Calculations on InVO<sub>3</sub> [R3c] (-1.2% strain applied along the [0001] axis) with DFT (PBEsol) yield a mean atomic volume of 11.0 Å^3/atom. With DFT (PBEsol), we obtain for AsGa<sub>2</sub>N<sub>3</sub> [Imm2] a heat of formation of 0.04 eV per atom. Calculations on B3 TiC with DFT (PBEsol) yield a Hill-averaged shear modulus G<sub>H</sub> of 33.89 GPa, a Young's modulus (Voigt–Reuss–Hill average) of 95.45 GPa, a C<sub>11</sub> of 194.5 GPa, a C<sub>12</sub> of 162.9 GPa and a C<sub>44</sub> of 56.08 GPa. Experimentally, TiC (cubic, Fm-3m) has a Young's modulus of 448 GPa. Experimentally, TiC (face centered cubic, Fm-3m) has a shear modulus of 186 GPa. Calculations on Nb<sub>2</sub>O<sub>5</sub> [Pmm2] (biaxially strained by +1.6% in the (010) plane) with HSE06@PBE yield a calculated E<sub>g</sub> of 3.34 eV. In the lab, unstrained Nb2O5 (phase not stated) shows a band gap of 3.4 eV (approximate).